Computed values

Within GGA-PBEsol, fluorite-type CoSi$_{2}$ is found to have an electron-phonon coupling constant λ of 0.380 and an electrons' mean free path at 300 K of 10.83 nm.
tetragonal WMn$_{2}$Pt (P4/mmm) ([110] axis strained by +1.6%, remaining dimensions unchanged) was studied in PET-OMat-S (machine-learned potential) (remark: without LO-TO splitting), where its highest zone-center phonon frequency equals 238 cm-1.
cubic WMnFeAl (F$\bar{4}$3m) ((001) biaxial strain, ε = +1%) was studied in HSE06 (remark: doubtful), where its computed smallest direct gap equals 0.481 eV.
LiTiIrSi (F-43m) was studied in r2SCAN+D3(BJ)-ATM, where its mean electronic relative permittivity equals 16.48, its long-wavelength refractive index (mean over directions) equals 4.059 and its birefringence (extraordinary less ordinary index) equals 0.000.